DFT results

Task: estimate the r²SCAN+rVV10 result for rhombohedral antimony selenide in R$\bar{3}$m, #166 (NSP calculation).
Answer: energy of formation -0.27 eV/atom
When Sb2Se3 (Pnma) is measured, the formation enthalpy is -127.7 kJ/mol (298 K).

Task: estimate the DFT (r2SCAN) result for RbAlTaO3F3 in I212121.
Answer: energy of formation -3.37 eV/atom

Q: What does DFT (r2SCAN) give for lambda-samarium borate?
A: The energy of formation is -3.32 eV/atom.

Q: What does DFT (r2SCAN) give for DyRuGeSi in P2$_1$/m, #11?
A: The energy of formation is -0.89 eV/atom.